First-principles data

When a free-standing (001) film of 6 cation layers cut from polar orthorhombic (Pca21) Hf0.5Zr0.5O2 (polar axis c, Hf and Zr in alternate planes, at -1.5% biaxial strain, with 1 × (OH⁻ added on the positive face and H⁺ added on the negative face) per 26 Å² cell) is calculated with one-shot HSE06 on r2SCAN+rVV10 orbitals and geometries (remark: not checked against measurements; rough, as the bare film leaves this phase), the ΔE per surface charge pair added by H₂O uptake, vs. the bare slab (negative if favorable) is -0.107 eV.

When an isolated slab with 6 metal-atom layers built from bulk ferroelectric Pca21 ZrO₂ in the (001) orientation (polar axis [001], 1 H₂O added to each side of the 27 Å² surface cell, positive and negative refer to the as-cut polarization) is calculated with HSE06 on r2SCAN+rVV10 geometries (remark: the same calculation in r2SCAN+rVV10 missed its lab check; the film left that phase as it relaxed, and what it became depends on the search; rough, as the bare film leaves this phase), the E_ads per H₂O on the clean slab (negative if exothermic) is -1.711 eV.

When a free-standing (001) film of 8 cation layers cut from polar orthorhombic (Pca21) HfO2 (polar axis c, with 2 H2O taken up on each face and 1 × (H⁺ taken off on the positive face and H⁺ added on the negative face) per 26 Å² cell) is calculated with r2SCAN+rVV10 (remark: not checked against measurements; rough, as the bare film leaves this phase), the E_ads(H₂O) per cell vs. the bare slab (negative = favourable) is -6.626 eV.

When a free-standing TiO₂(100) thin film (rutile, P42/mnm, 6 cation layers) (double-sided adsorption, 3 NH₃ per side per (2×2) cell of 54 Å²) is calculated with r2SCAN+rVV10, the E_ads per NH₃ on the clean slab (negative if exothermic) is -1.170 eV.

We ran PBEsol on r2SCAN+rVV10 geometries on a (0001)-cut slab of B4 (wurtzite, P63mc) ZnO with 6 cationic layers and vacuum on both sides (2×2 lateral cell of 36 Å², positive face decorated with NH₂⁻ and negative face with H⁺, 2 per face per cell) (remark: not checked against measurements; rough, as the bare film leaves this phase) and found that its ΔE per surface charge pair added by NH₃ uptake, vs. the bare slab (negative if favorable) is -2.269 eV.

We ran r2SCAN on r2SCAN+rVV10 geometries on a (0001)-cut slab of B4 (wurtzite, P63mc) GaN with 4 cationic layers and vacuum on both sides (2×2 supercell, 3 F⁻ adsorbed on the positive surface and as many H⁺ on the negative surface per 35 Å² cell) (remark: not checked against measurements; rough, as the bare film leaves this phase) and found that its ΔE per surface charge pair added by HF uptake, vs. the bare slab (negative if favorable) is -3.462 eV.

We ran LDA on r2SCAN+rVV10 geometries on a free-standing (0001) film of 4 cation layers cut from hexagonal (P-3m1) La2O3 (hkl for a 3.9 × 3.9 × 6.1 Å cell, 2×2 in-plane cell, +3 H₂O per face per 53 Å²) (remark: the same calculation in r2SCAN+rVV10 missed its lab check; the film left that phase as it relaxed, and what it became depends on the search; the phase may yet survive in DFT) and found that its E_ads per H₂O on the clean slab (negative if exothermic) is -1.729 eV.